Crystal	System	Functional	Remark	Result
undercoordinated C site (three Si neighbors, one dangling bond) to which F has been added near the boundary between SiO2 and the polar planes of 4H-SiC (model 3)	0.9 Å from the SiO2/4H-SiC(000-1) C-face interface (interface 2), on the 4H-SiC side	HISS	one site in one model; a metastable level in HSE06; a lower structure may be missing; a nearby site is lower; a lower state of another sort isn't counted; includes a wider rearrangement of the stack; the same calculation in HSE06 missed its lab check	transition level above valence band of 4H-SiC (-1/-2) 2.97 eV
interstitial hydrogen close to the interface of Al2O3 with the (0001) face of 4H-SiC	2.5 Å into the 4H-SiC from interface 1, the Si face, (0001), of 4H-SiC against Al2O3, bonded to 1 C + 1 Si at charge +1, bonded to 3 Si at charge -1	r²SCAN	one site in one model; its depth differs with its charge; the same calculation in HSE06 missed its lab check	transition level above valence band of 4H-SiC (+1/-1) 1.61 eV